Task: estimate the PET-OMat-S (machine-learned potential) result for orthorhombic TiZrGe2Si2 (F222).
Answer: volume per atom 16 A^3/atom

Q: What does PBEsol give for a neutral N vacancy (site 2 of 3) in HfTi3N4 (Pmmm) (32-atom cell, from the pure elements)?
A: The formation energy E_f is 3.0 eV.

Task: estimate the MACE-MPA-0+D3(BJ) (machine-learned potential) result for orthorhombic Sc2YN3 (Immm).
Answer: lowest optical phonon frequency at Γ (imaginary shown as negative) 188.9 1/cm

Task: estimate the PBE result for the (010) surface of TiNbSi4 (Amm2) (5.3 Å film).
Answer: WF 4.6 eV